Simulation summary

| Formula | Space group | Case | Method | Remark | Result |
|---|---|---|---|---|---|
| CoCuAl | P21/m | (100) surface, 7.7 Å film | DFT-LDA | - | D(E) averaged from about 0.2 eV below to about 0.2 eV above EF 1.012 states/eV per atom; spin polarization around the Fermi energy -56.59 %; largest on-site spin moment 1.224 μ_B |
| orthorhombic LaFe2PN | Cmcm, #63 | - | AM05 | - | D(E) averaged from about 0.2 eV below to about 0.2 eV above EF 0.662 states/eV per atom |
| (100) tetragonal SrCu2AsSb surface | P4/nmm, #129 | 6.6 Å slab | HSE06 hybrid DFT | - | D(E) averaged from about 0.2 eV below to about 0.2 eV above EF 0.327 states/eV per atom |
| Pd2AgCu3 | - | (101)-oriented film, approx. thickness: 8 Å, orientation: {310} (parent cubic basis) | DFT (PBEsol) | - | D(E) averaged from about 0.2 eV below to about 0.2 eV above EF 0.374 states/eV per atom |
| Ta2W2C3Si | C2/m | - | HSE06 hybrid DFT | - | D(E) averaged from about 0.2 eV below to about 0.2 eV above EF 0.321 states/eV per atom |
| (110) tetragonal Ti3CrRu4 surface | P4/mmm, #123 | 4.3 Å slab | r2SCAN meta-GGA | doubtful | D(E) averaged from about 0.2 eV below to about 0.2 eV above EF 0.855 states/eV per atom; spin polarization around the Fermi energy 38.13 %; largest on-site spin moment 3.113 μ_B |
| (110) tetragonal VMn5Ga4 surface | P4/mmm, #123 | 8.0 Å slab | r2SCAN meta-GGA | doubtful | D(E) averaged from about 0.2 eV below to about 0.2 eV above EF 0.566 states/eV per atom; spin polarization around the Fermi energy -23.59 %; largest on-site spin moment 3.524 μ_B |
| (10-10) hexagonal ThIrAl surface | P-62m, #189 | 6.2 Å slab | r2SCAN meta-GGA | - | D(E) averaged from about 0.2 eV below to about 0.2 eV above EF 0.652 states/eV per atom |